{"compound": "lone Cr adatom at a square-microfaceted A step on Cu(111)", "method": "transition-state theory on r2SCAN+rVV10", "remark": "this method missed its lab check on barriers", "hop frequency per pathway for crossing the descending step at 25 °C [s⁻¹]": 180, "hop frequency per pathway for crossing the descending step at 100 °C [s⁻¹]": 19000, "hop frequency per pathway for crossing the descending step at 250 °C [s⁻¹]": 3.6e+06, "hop frequency per pathway for crossing the descending step at 400 °C [s⁻¹]": 6.8e+07}